Computed values

quartz-type germanium dioxide, nickel interstitial (Ni_{i}) by r2SCAN with HSE06 band edges (remark: a lower state may be missing; less sure for a partly filled d or f shell; an unsure finite-size correction; the host's gap may be too narrow) -> double donor level (+1/+2) above E_v 3.03 eV, double donor level (+1/+2) below E_c 2.45 eV
Si2CN4 (Aea2), Sr on Si's site by HSE06 (remark: the host's gap may be too narrow) -> transition level (+2/+4) above E_v 0.65 eV, transition level (+2/+4) below E_c 5.13 eV, double acceptor level (-2/-1) above E_v 1.89 eV, double acceptor level (-2/-1) below E_c 3.89 eV